DFT results

| crystal | symmetry | system | functional | remark | result |
|---|---|---|---|---|---|
| Rh(hfac) adsorbed on Rh(100) | - | hfac: hexafluoroacetylacetonate | optB88-vdW//rev-vdW-DF2 | the same calculation in rev-vdW-DF2 missed its lab check; a bond is so stretched that an adsorbate may be little more than its pieces | formation energy w.r.t. Rh(s) + H<sub>2</sub>O(g) + CH<sub>4</sub>(g) + HF(g) + H<sub>2</sub>(g) 8.39 eV |
| alpha-alumina | R-3c | pair made of calcium substituting for aluminum and germanium substituting for aluminum (CaAl–GeAl), charge -1, spin 1/2, about C3 symmetry, nucleus: O with 3 Al at 1.82 to 1.94 Å and 1 Ge at 2.05 Å, 2.05 Å from the atom with the most spin, mean of 3 alike | HSE06 hybrid DFT | this charge is never the stable one | N<sub>p</sub>↑ − N<sub>p</sub>↓ in the atom's PAW sphere 0.088 electrons |
| otherwise bare Si(001)-(2×1) | - | reaction Ga(CH3)2* → GaCH3* + CH3* (decomposition of an adsorbed fragment; the group's CH3 moves to a surface Si atom that is three or more bonds from its site, and its Ga atom bonds to a surface Si atom that is two bonds from its site) at the two atoms of one dimer (Si-Ga(CH3)2 and Si-CH3), 2.36 nm² cell | rev-vdW-DF2//r²SCAN+rVV10 | r2SCAN+rVV10 missed its lab check on barriers; a state with two lone dangling bonds may have a lower, spin-polarized form; the reference surface relaxed to a lower form | E<sub>act</sub> 0.19 eV; backward reaction barrier 1.06 eV |
| aqueous oxidation of the Ge-Si bond of GeH2-Si on an edge of a ten-atom cage cut from silicon and capped with H, as on a (100) face, with Si elsewhere (a cluster model of SiGe) by H2O2 | - | 3 further explicit waters, etchant at 1 mol/L, multistep oxidation | B3LYP-D4/C-PCM | this method missed its lab check; ωB97M-V's barriers for Ge and SiGe are far above those from measured etch rates | Gibbs free energy increase at 25 °C between the two points that define the ωB97M-V barrier 134.5 kJ mol⁻¹ |
| T-phase (P42/nmc) HfO<sub>2</sub> (101) film with 5 layers of metal ions and vacuum on both sides | - | indexed on a 3.6 × 3.6 × 5.2 Å cell, with 1 HCl taken up on each face per 45 Å² cell | PBEsol on r²SCAN+rVV10 geometries | not checked against measurements; the bare film is only metastable | ΔE per adsorbed HCl with respect to the clean film (negative when adsorption is favored) -1.962 eV |
| low-cristobalite SiO<sub>2</sub>(101) carrying 4.9 single (Q³) SiOH groups per 100 Å² | - | reaction Ga-O-H* + GaMe3 → Ga-O-GaMe2* + CH4 (next cycle's ligand exchange; following O-H* + GaMe3 → O-GaMe2* + CH4 and then O-GaMe2* + H2O → O-GaMe(OH)* + CH4 and then O-GaMe(OH)* + H2O → O-Ga(OH)2* + CH4; the grafted Ga is bonded to one O and one OH of the surface), 1.63 nm² cell | r²SCAN+rVV10 | the starting surface has a lower form | Hirshfeld partial charge of the reacting H at the TS 0.06 e; Hirshfeld partial charge of the reacting Ga at the TS 0.45 e; Hirshfeld partial charge of the reacting C at the TS -0.21 e; E<sub>HOMO</sub> (slab, vs. vacuum, after reaction, any gas product removed) -6.75 eV; lowest unoccupied energy level of the product slab with respect to vacuum, without any gaseous by-product -1.58 eV |
| adsorbate-free InP(111)A in its (2×2) phase | - | reaction CCl4(g) → CCl3* + Cl* (dissociative adsorption; CCl3 goes to the P atom and Cl to the In atom) at two bonded surface atoms (bare In and bare P), 1.80 nm² cell | r²SCAN+rVV10 | this method missed its lab check on barriers | E<sub>a</sub> from the adsorbed state 0.48 eV; apparent barrier referenced to separated reactants 0.00 eV; backward reaction barrier 1.15 eV; overall activation energy, largest rise from any state to a later one 0.48 eV |
| the reaction (CH3)3CNH2* → CH3C(CH2)(CH3)NH2* + H* on Ir(111) precovered with 1.9 (Cp) per nm² | - | 1.61 nm² cell | rev-vdW-DF2 | this method missed its lab check on clean surfaces' barriers; the layer has a lower arrangement that the search missed | energy barrier for the surface reaction from the adsorbed initial state 0.87 eV |